According to DFT (PBEsol), SiSn in Iba2, #45 has a density of electronic states g(E) within roughly 0.2 eV on either side of the Fermi level of 0.228 states/eV per atom.

According to DFT (PBEsol), AsCoCuSb in P3m1, #156 has a density of electronic states g(E) within roughly 0.2 eV on either side of the Fermi level of 0.656 states/eV per atom and a mean Fermi speed of 4.557 10⁵ m/s.

According to LAK, CaCoMnP2 in I-4m2, #119 has a density of electronic states g(E) within roughly 0.2 eV on either side of the Fermi level of 0.398 states/eV per atom.

According to WC, MnFe3 in P-6m2 has a density of electronic states g(E) within roughly 0.2 eV on either side of the Fermi level of 1.149 states/eV per atom.